| crystal | system | functional | remark | result |
|---|---|---|---|---|
| SiO$_{2}$(101) surface (α-cristobalite) bearing 4.9 OH/nm² as single silanols | reaction O-GeH3* + O3 → O-GeH2(OOOH)* (oxidant's insertion; following O-H* + Ge2H6 → O-GeH3* + GeH4; the grafted Ge is bonded to one O of the surface; GeH3 = germyl), in-plane supercell area 1.63 nm² | RPBE//r2SCAN+rVV10 | not checked against measurements | precursor-state adsorption energy before reaction (negative = bound) 0.05 eV; E(product) − E(separated reactants) -2.23 eV; ΔE$_{rxn}$ from the separated reactants to the product, at the most favourable site found -2.45 eV |
| β-Si$_{3}$N$_{4}$(0001) slab with 6.0 NH$_{2}$ and 6.0 NH surface sites per nm² | reaction N-Zr(NH2)(NMe2)2* + NH3 → N-Zr(NH2)2(NMe2)* + HNMe2 (co-reactant's ligand exchange; following N-H* + Zr(NMe2)4 → N-Zr(NMe2)3* + HNMe2 and then N-Zr(NMe2)3* + NH3 → N-Zr(NH2)(NMe2)2* + HNMe2; the grafted Zr is bonded to one NH and one NH2 of the surface), A$_{cell}$ = 1.50 nm² | HSE06-D3(BJ)//r2SCAN+rVV10 | not checked against measurements; includes a rearrangement of the surface | energy of adsorption of the unreacted species (exothermic taken as negative) -0.59 eV |